Task: estimate the DFT (r2SCAN) result for an In atom (bonded to 5 O and 1 H; to 6 O without the defect; 1.89 Å from the defect) at interstitial H (charge -1; as H on metal; nearest metals Zn at 1.7 Å, In at 1.9 Å, Zn at 2.6 Å, In at 3.2 Å and In at 3.3 Å) in a-In–Ga–Zn–O with cation ratio In:Ga:Zn = 5:1:3 (remark: such values missed their lab check, which had only other elements; a learned potential made the glass; usually not the lowest form at this charge; includes a lasting rearrangement of the glass).
Answer: quadrupole coupling C_Q of ¹¹⁵In 179 MHz and field-gradient asymmetry η 0.67